DFT results

* Mn<sub>2</sub>TaGa (P4/mmm): DFT-r2SCAN calculated band gap E<sub>g</sub> 0.00 eV
* Ca<sub>4</sub>Au<sub>5</sub>Zn<sub>3</sub> (Pm): DFT-r2SCAN elastic stiffness constant C<sub>11</sub> 84.4 GPa, elastic stiffness constant C<sub>12</sub> 46.5 GPa, elastic stiffness constant C<sub>13</sub> 48.4 GPa, elastic stiffness constant C<sub>22</sub> 102 GPa, elastic stiffness constant C<sub>23</sub> 80.1 GPa, elastic stiffness constant C<sub>33</sub> 99.1 GPa
* Cu(O<sub>2</sub>)F<sub>2</sub> (C2/m): DFT-HSE06 largest sphere-integrated Cu moment magnitude 0.82 Bohr magnetons, largest sphere-integrated O moment magnitude 0.56 Bohr magnetons
* BaMn<sub>2</sub>N<sub>3</sub> (Cmcm): DFT-HSE06 calculated band gap E<sub>g</sub> 0.00 eV